Calculated properties

DFT (r2SCAN) gives the (110) face of tetragonal Ni$_2$Ta$_3$ (I4/mmm, no. 139) (without spin polarization) a surface energy of 2.6 J/m².
DFT (r2SCAN) gives cubic ZrF (Fm$\bar{3}$m, no. 225) (without spin polarization) a density of 6.32 g/cm³, a cohesive energy of 4.73 eV/atom and a states at Fermi level of 0.87 per eV per atom.
a fit to the RPA's screening (on r2SCAN's bands) predicts that orthorhombic ZrAg$_2$Cs$_2$Te$_4$ (C222, no. 21) has an inverse range of the screening of 1.17 Å⁻¹.
DFT (r2SCAN) predicts that the (130) face of orthorhombic Cd$_2$PdSr (Cmcm, no. 63) has a surface energy of 0.8 J/m².
DFT (r2SCAN) gives PaSbO5 (C2/c) a calculated band gap of 3.3 eV.
r2SCAN+rVV10 gives NdAsO4 (I41/a) a density of 6.22 g/cm³ and an energy above competing phases of -211 meV/atom.
DFT (r2SCAN) gives cubic Os$_2$Bi$_2$O$_7$ (Fd$\bar{3}$m, no. 227) (without spin polarization) a density of 10.90 g/cm³, a cohesive energy of 4.83 eV/atom and a states at Fermi level of 0.259 per eV per atom.
DFT (r2SCAN) predicts that orthorhombic Ti$_4$MgN$_5$ (Immm, no. 71) (remark: 100% if the elements aren't told apart) has a share of the equilibrium shape on its main form of face of 67 %.
DFT (r2SCAN) gives hexagonal Co$_4$FeThSi$_3$ (P6$_3$/m, no. 176) a bulk modulus of 169 GPa.
the study of adsorption in BEEF-vdW (on RPBE's structures) predicts that the (010) face of orthorhombic Zr$_5$B$_6$ (Cmmm, no. 65) has a spread of the adsorption energy of CO over BEEF-vdW's ensemble of 0.29 eV.
r2SCAN+rVV10 predicts that MgGa2SiAs4 (I-42m) has a volume of 23 Å³ per atom.
DFT (r2SCAN) predicts that NdTa3O9 (P21/m) has a formation energy of -3.3 eV per atom.